First-principles data

PBE predicts that HfNbAlC (space group P-3m1) has a lattice parameter along the a axis of 3.200 Å, a unit cell dimension c of 14.15 Å, a ρ_calc of 8.215 g/cc, an average nearest-neighbor distance of 2.393 Å and a minimum atomic pair distance r_min of 2.203 Å.
HSE06@PBE predicts that the (11-20) surface of Mg3SSeTe (space group P3m1) (6.4 Å film) has a theoretical Eg^dir of 3.168 eV.